{"compound": "Imm2 SrSi6N8(100) with a Fm-3m strontium telluride (100) overlayer", "method": "r2SCAN+rVV10 with HSE06 band edges", "band offset VBM(SrTe) − VBM(SrSi6N8) [eV]": 1.51, "band offset CBM(SrTe) − CBM(SrSi6N8) [eV]": -0.733}
{"compound": "In0.9375Ga0.0625As/In0.3125Al0.6875As0.3125Sb0.6875 on In0.625Al0.375As(001)", "method": "HSE06 + SOC", "band offset CBM(In0.3125Al0.6875As0.3125Sb0.6875) − CBM(In0.9375Ga0.0625As) [eV]": 1.21, "band offset VBM(In0.9375Ga0.0625As) − VBM(In0.3125Al0.6875As0.3125Sb0.6875) [eV]": -0.298, "calculated energy gap of In0.9375Ga0.0625As [eV]": 0.341, "calculated energy gap of In0.3125Al0.6875As0.3125Sb0.6875 [eV]": 1.25}
{"compound": "P4/mmm Ba2Nb5O9(001)/Fm-3m germanium telluride (100) interface", "method": "r2SCAN+rVV10", "remark": "this method failed a lab check: work of separation", "interface separation energy [J/m^2]": 0.928}
{"compound": "C2/m As2Te3(100) on Pm-3m SrZrO3(100)", "method": "r2SCAN+rVV10", "closest atomic contact across the interface [angstrom]": 2.05, "interface dipole barrier [eV]": 1.35}
{"compound": "Fm-3m CaSe(100) on Ia-3 Y2O3(110)", "method": "r2SCAN+rVV10 with HSE06 band edges", "band offset VBM(CaSe) − VBM(Y2O3) [eV]": 2.46, "band offset CBM(CaSe) − CBM(Y2O3) [eV]": -0.375}
{"compound": "TaNbN2", "space_group": "P-6m2", "method": "r²SCAN", "D_calc [g/cm³]": 11.58, "E_hull (compound itself excluded from the hull) [meV atom⁻¹]": 16, "cohesive energy per atom [eV per atom]": 7.33, "total DOS at the Fermi energy [per eV per atom]": 0.04}
{"compound": "Fm-3m rhodium(100)/Fm-3m calcium oxide (100) interface", "method": "r2SCAN+rVV10", "remark": "this method failed a lab check: work of separation", "interface separation energy [J/m^2]": 1.16}
{"compound": "R-3m PtCoO2(01-12)/P6/mmm yttrium disilicide (10-10) interface", "method": "r2SCAN+rVV10", "interface separation energy [J/m^2]": 2.34, "closest atomic contact across the interface [angstrom]": 1.79, "Φ(PtCoO2) − Φ(YSi2) [eV]": 0.687}
{"compound": "P4_12_12 Ti5Si4(001)/P4_2/mnm magnesium fluoride (100) interface, lattice match 2", "method": "r2SCAN+rVV10", "remark": "this method failed a lab check: work of separation", "interface separation energy [J/m^2]": 0.983}
{"compound": "Fm-3m titanium nitride (100)/Fd-3m zinc aluminate (100) interface", "method": "r2SCAN+rVV10", "closest atomic contact across the interface [angstrom]": 1.83, "interface dipole barrier [eV]": -2.56}
{"compound": "Fm-3m lithium fluoride (100)/P6_3/mmc lithium peroxide (10-10) interface", "method": "r2SCAN+rVV10", "interface separation energy [J/m^2]": 0.392, "closest atomic contact across the interface [angstrom]": 1.85, "interface dipole barrier [eV]": 0.159}
{"compound": "Fm-3m strontium selenide (100)/Pnna GeAsSe(001) interface", "method": "r2SCAN+rVV10", "interface separation energy [J/m^2]": 0.315, "closest atomic contact across the interface [angstrom]": 3.35, "interface dipole barrier [eV]": -0.402}
{"compound": "Fm-3m platinum(100)/Fm-3m magnesium sulfide (100) interface", "method": "r2SCAN+rVV10", "remark": "this method failed a lab check: work of separation", "interface separation energy [J/m^2]": 1.57}
{"compound": "Fm-3m LiF(100) on P63/mmc WS2(0001)", "method": "r2SCAN+rVV10 with HSE06 band edges", "band offset VBM(LiF) − VBM(WS2) [eV]": -3.75, "band offset CBM(LiF) − CBM(WS2) [eV]": 6.59}
{"compound": "I4_1md tantalum arsenide (001)/Pnma calcium titanate (010) interface", "method": "r2SCAN+rVV10 with HSE06 band edges", "remark": "this method failed a lab check: a barrier's change between two metals on one substrate", "n-type Schottky barrier [eV]": 0.367, "p-type Schottky barrier [eV]": 3.56}
{"compound": "Mg2GeS4", "space_group": "Pnma", "method": "r²SCAN", "D_calc [g/cm³]": 2.87, "E_hull (compound itself excluded from the hull) [meV atom⁻¹]": -38, "cohesive energy per atom [eV per atom]": 3.90}
{"compound": "Cm AlGa3N4(010) [wurtzite (11-20)]/R-3c gallium oxide (01-12) interface", "method": "r2SCAN+rVV10", "interface separation energy [J/m^2]": 3.24, "closest atomic contact across the interface [angstrom]": 1.82, "interface dipole barrier [eV]": -0.378}
{"compound": "gadolinium–zinc selenide (001) interface", "method": "r2SCAN with HSE06 band edges", "remark": "this method failed a lab check: a barrier's change between two contacts on one III–V crystal; this method failed a lab check: a barrier's change between two nitrides or other such compounds on Si or Ge; 4f levels left out", "n-type Schottky barrier [eV]": 0.362, "p-type Schottky barrier [eV]": 1.93}
{"compound": "Ta8CoSi3", "space_group": "P4/mcc", "method": "r²SCAN", "modulus of elasticity in shear [GPa]": 135, "modulus of elasticity [GPa]": 338}
{"compound": "ZrSSe on PtSSe", "method": "r2SCAN+rVV10", "adhesion energy [meV Å⁻²]": 14.5, "interlayer separation [angstrom]": 3.43, "interfacial dipole step ΔV [eV]": 0.0924}
{"compound": "ScTi3Fe4Sb4", "space_group": "P-43m", "method": "r²SCAN", "net magnetization [μB per atom]": 0.41}
{"compound": "Fd-3m Ag2MoO4(111) on P63/mmc MoSe2(0001)", "method": "r2SCAN+rVV10", "interface separation energy [J/m^2]": 0.561, "closest atomic contact across the interface [angstrom]": 2.81, "interface dipole barrier [eV]": 1.43}
{"compound": "rhodium(111) in contact with magnesium carbonate (10−14)", "method": "r2SCAN+rVV10 with HSE06 band edges", "n-type Schottky barrier [eV]": 3.03}
{"compound": "AuCo on amorphous HfO2", "method": "r²SCAN", "remark": "a learned potential made the glass; this method failed a lab check: effective work function on HfO₂", "eWF [eV]": 4.64}
{"compound": "In0.25Ga0.75As0.3125P0.6875/In0.3125Al0.6875P on GaAs(001)", "method": "HSE06 + SOC", "band offset CBM(In0.3125Al0.6875P) − CBM(In0.25Ga0.75As0.3125P0.6875) [eV]": -0.138, "band offset VBM(In0.25Ga0.75As0.3125P0.6875) − VBM(In0.3125Al0.6875P) [eV]": 0.517, "calculated energy gap of In0.25Ga0.75As0.3125P0.6875 [eV]": 1.71, "calculated energy gap of In0.3125Al0.6875P [eV]": 2.09}
{"compound": "Fm-3m tantalum carbide (100)/P-3m1 platinum diselenide (0001) interface", "method": "r2SCAN+rVV10", "interface separation energy [J/m^2]": 1.04, "closest atomic contact across the interface [angstrom]": 2.75, "Φ(TaC) − Φ(PtSe2) [eV]": -1.27}
{"compound": "P6_3/mmc trititanium aluminide (10-10)/P-3m1 magnesium iodide (0001) interface", "method": "r2SCAN+rVV10", "remark": "this method failed a lab check: work of separation", "interface separation energy [J/m^2]": 0.479}
{"compound": "monolayer molybdenum ditelluride stacked on monolayer tungsten disulfide", "method": "r2SCAN+rVV10", "adhesion energy [meV Å⁻²]": 17.4, "interlayer separation [angstrom]": 3.68, "interfacial dipole step ΔV [eV]": -0.0476}
{"compound": "Cmm2 V2MoO8(010) with a Pnma calcium titanate (010) overlayer", "method": "r2SCAN+rVV10 with HSE06 band edges", "band offset VBM(CaTiO3) − VBM(V2MoO8) [eV]": -0.671, "band offset CBM(CaTiO3) − CBM(V2MoO8) [eV]": 1.31}
{"compound": "Pnma yttrium fluoride (010)/Fm-3m hafnium oxide (110) interface", "method": "r2SCAN+rVV10", "interface separation energy [J/m^2]": 1.27, "closest atomic contact across the interface [angstrom]": 2.03, "interface dipole barrier [eV]": 0.654}
{"compound": "P63/mmc Ti(0001) on Pm-3m CuAu3(111)", "method": "r2SCAN+rVV10", "interface separation energy [J/m^2]": 4.35, "closest atomic contact across the interface [angstrom]": 2.76, "Φ(Ti) − Φ(CuAu3) [eV]": -0.303}
{"compound": "Mn5B6", "space_group": "Cmmm", "method": "r²SCAN", "cell volume per atom [Å3/atom]": 8.2}